1. α-cristobalite SiO2(101) with 4.9 Si-H per nm², etch step (*O)3SiH + HF(g) + NH3(g) → (*O)3SiF + H2(g) + NH3(g) (HF replacing H, with NH3 as the proton's relay), 1.63 nm² cell: RPBE//r2SCAN+rVV10 (remark: not checked against measurements) co-adsorption energy of both molecules before reaction (negative if bound) -0.33 eV, reaction energy (from the separated reactants to the separated products) -1.24 eV, reaction energy (from the separated reactants to the adsorbed products, before desorption) -1.13 eV, desorption energy of both gaseous products -0.10 eV
2. β-phase Si<sub>3</sub>N<sub>4</sub> (0001) surface functionalized with NH<sub>2</sub> at 6.0 groups/nm² and NH at 6.0 groups/nm², etch step (*N)2(*NH)Si(CH3) + HF(g) + H2O(g) → (*N)2(*NH)SiF + CH4(g) + H2O(g) (HF replacing CH3, with H2O as the proton's relay), 1.50 nm² cell: HSE06-D3(BJ)//r2SCAN+rVV10 with a ωB97M-V cluster correction (remark: not checked against measurements) co-adsorption energy of both molecules before reaction (negative if bound) -1.20 eV, reaction energy (from the separated reactants to the separated products) -1.75 eV, reaction energy (from the separated reactants to the adsorbed products, before desorption) -2.17 eV, desorption energy of both gaseous products 0.42 eV